Simulation summary

Bi2Sb2STe4Se (Cm) was studied in rVV10 (remark: doubtful: it includes the strain energy of another functional's geometry), where its enthalpy of mixing ΔH_mix from the C2/m end members Bi2Sb2STe5 and Bi2Sb2SSe5 equals 1.119 meV per atom.